Crystal & Space group & Case & Method & Remark & Substitution energy [eV] \\
\hline
tetragonal PtHg$_2$ & P4/mmm, #123 & Ni substituting for Pt, substituted fraction x = 1/8 & PBEsol & - & 0.4 \\
MoS$_2$ & - & Sb substituting for Mo in a sheet, substituted fraction x = 1/12 & LDA & doubtful: it includes the strain energy of another functional's geometry & 5.7 \\
orthorhombic WRuO$_4$ & Cmmm, #65 & F substituting for O (next to 2 Ru and 1 W), -2% biaxial strain in the (010) plane ({110} in the parent tetragonal cell), 1/16 doping & PBE & - & 0.3 \\
CuBrI & P-4m2 & Te substituting for Br, 1 in 8 & PET-OMat-S (machine-learned potential) & doubtful: it includes the strain energy of another functional's geometry & 1.0 \\
chalcopyrite CuGaSe$_2$ & - & In substituting for Ga, substituted fraction x = 1/8 & PBE+D3(BJ) & doubtful: it includes the strain energy of another functional's geometry & 0.3 \\
monoclinic GaAl$_4$P$_4$As & Cm, #8 & S substituting for P (site 2 of 4), substituted fraction x = 1/12 & RPBE & doubtful: it includes the strain energy of another functional's geometry & 0.6 \\
orthorhombic WSiGe & Pmmn, #59 & Al substituting for Ge, substituted fraction x = 1/8 & PBE & - & -0.7 \\
pyrochlore La$_2$Ti$_2$O$_7$ & - & Nb substituting for Ti, substituted fraction x = 1/8 & WC & doubtful: it includes the strain energy of another functional's geometry & 1.8 \\
CsCd4As3 & P4/mmm & Rb substituting for Cs, 1 in 4 & PBEsol+D3(BJ) & doubtful: it includes the strain energy of another functional's geometry & 0.3 \\
MoSTe & - & Se substituting for S in a sheet, substituted fraction x = 1/12 & PBE & doubtful & 0.2 \\
SnGe & P3m1 & Ga substituting for Sn (site 3 of 4), 1 in 16 & LDA & doubtful & -0.1 \\
monoclinic Na$_3$WN$_3$ & Cc, #9 & Ca substituting for Na (site 4 of 6), substituted fraction x = 1/12 & PET-MAD-S 1.6 (machine-learned potential) & - & -1.7 \\